First-principles data

[harmonic transition-state theory on r2SCAN+rVV10//rev-vdW-DF2] (CH3)2NNH2* → CH3N(CH2)NH2* + H* on acac-precovered Rh(111) (1.9 acac/nm²), 1.57 nm² cell, acac: acetylacetonate (remark: the same calculation in rev-vdW-DF2 missed its lab check on clean surfaces' barriers; the barrier may be too high, as the path starts above the reactants' lowest state; any barrier to entering the layer is left out; the slab's lower magnetic state isn't used; may be too fast, as any rise to the separated fragments isn't counted): base-10 logarithm of the reaction probability per incident gas molecule at 300 °C, if not blocked by the layer = 0.0